When an Al atom occupying a Ga lattice site complexed with a F atom occupying a N lattice site in GaN (gallium nitride) (charge +1, spin 1/2, about Cs symmetry, nucleus: F with 1 Al at 1.81 Å, part of the defect, 2.66 Å from the atom with the most spin) is calculated with DFT-HSE06 (remark: this charge is never the stable one), the Voronoi atomic spin population ρ is 0.134 electrons, the integrated s spin density inside the atomic PAW sphere is 0.015 electrons and the p contribution to the site's PAW-sphere spin magnetisation is 0.033 electrons.
When Na diffusion via vacancies in cubic Mo3Al (Pm-3n, #223) (at a Mo lattice site with a paired Mo vacancy, rich limits bounded by the pure elements or by spontaneously forming vacancies, no competing compounds included) is calculated with RPBE on r2SCAN geometries (remark: the same calculation in r2SCAN missed its lab check; an upper bound; diffusion in real samples may be far faster), the activation energy of diffusion with equilibrium vacancies, Mo-rich is 5.36 eV and the activation energy of diffusion with equilibrium vacancies, Al-rich is 5.05 eV.
We ran transition-state theory on PBEsol on a single Fe adatom at a type-A step edge (square microfacet) of Pt(111) (remark: the same calculation in r2SCAN+rVV10 missed its lab check on barriers) and found that its single-path rate of terrace migration by hopping at 25 °C is 6.9e+08 s⁻¹, its single-path rate of terrace migration by hopping at 100 °C is 3.8e+09 s⁻¹, its single-path rate of terrace migration by hopping at 250 °C is 2.7e+10 s⁻¹ and its single-path rate of terrace migration by hopping at 400 °C is 7.8e+10 s⁻¹.
We ran PBEsol ΔSCF on r2SCAN+rVV10 geometries on a surface N atom (bonded to 2 Si, and to C of the adsorbate; 0.3 Å below the adsorbate-free surface's top heavy atom) beside intact adsorbed C2H4 on pristine (0001) facet of β-phase Si3N4 (θ = 0.67 nm⁻²) (remark: its lab check passed, but had no case like this; the surface is metastable, as it has a lower form) and found that its E_B(N 1s) (adsorbate-free surface E_vac = 0, calibrated to one experimental line) is 404.16 eV and its binding energy offset of the nitrogen 1s photoemission peak from the substrate's own peak is 1.35 eV.
When N vacancy close to the GaN(1-100)/Si3N4 interface (a-Si3N4 side, 1.3 Å from interface 2, site with 3 Si nearest neighbors) is calculated with DFT-HSE06 (remark: one site in one model; this method missed its lab check), the Fermi-contact term A_iso for Si-29, atom of highest spin density, q = 0 is -276.7 MHz.
We ran r2SCAN+rVV10 on a bilayer of α-In2Se3-type Ga2Te3 (fourfold side up) on α-In2Se3-type Ga2Te3 (fourfold side down) in AbBcA AcBbA stacking (site letters run upward through the stack, cations lowercase and anions uppercase) (remark: not checked against measurements; a layer's own planes slip at some shifts, so it may keep its form only by symmetry) and found that its relative stacking energy (AbBcA BaCcB set to zero) is 103.97 meV per unit cell and its spacing of the atomic planes bounding the van der Waals gap is 4.215 Å.
We ran HSE06 + a hydrogenic model with r2SCAN's band mass on Li in an interstitial position in 2H-molybdenum diselenide (remark: a lower state may be missing; this method missed its lab check) and found that its (0/+1) charge transition level above the VBM is 1.36 eV and its (0/+1) charge transition level below the CBM is 0.05 eV.
When interstitial H in amorphous InGaZnO4 of low density (4.75 g/cm³) (168-atom sample no. 2) is calculated with HSE06 (relaxed in HSE06) + transition-state theory with r2SCAN prefactors (remark: a learned potential made the glass; the activation energy is too high, to judge by measurements), the log₁₀ D_eff (cm² s⁻¹) at 100 °C, accounting for trapping in charge state -1, with the Fermi level at the conduction-band minimum is -23.3.
When a monolayer of SnS-type SiSe containing an uncharged 180° domain wall (started between two rows, two walls per 10 cells) is calculated with DFT-PBEsol (remark: not checked against measurements; the gap closes, so it's sensitive to the k-mesh; the wall may be at a saddle, and functionals differ widely), the wall line energy γ_DW (negative values indicate a preference for stripes) is 59.63 meV/Å.
We ran DD-RSH-CAM on Pd in an interstitial position in monoclinic ordered Sc0.125Al0.875N (Cm, #8) (atomically ordered alloy) (remark: a lower state may be missing; a charge may not be stable; a further charge may be stable; this method missed its lab check) and found that its minimum stable charge q_min is -2 e.
When Ir(111), with a quarter layer of O in fcc hollows (2×2), after adsorbing 23.6 F per nm² (1.02 nm² cell) is calculated with RPBE//r2SCAN+rVV10 (remark: a rebuilt layer, which a real surface needn't reach; r2SCAN+rVV10 missed its lab check on level shifts), the electronic work function is 7.87 eV and the Φ(modified) − Φ(unmodified) is 2.43 eV.
When Sn on Si's site next to Te on Si's site in diamond cubic Si (Fd-3m) (net spin 0 μB at charge +2 and 1 μB at charge +1) is calculated with HISS (remark: such values missed their lab check), the structural relaxation energy of the q = +2 state from the atomic positions of the q = +1 state is 0.04 eV, the electron–phonon coupling strength (Huang–Rhys factor) in charge state +2, from the geometry of charge state +1 is 1.6, the ħω_eff, charge state q = +2, along the +2/+1 configuration coordinate is 23 meV, the structural relaxation energy of the q = +1 state from the atomic positions of the q = +2 state is 0.03 eV, the electron–phonon coupling strength (Huang–Rhys factor) in charge state +1, from the geometry of charge state +2 is 1.5 and the ħω_eff, charge state q = +1, along the +2/+1 configuration coordinate is 20 meV.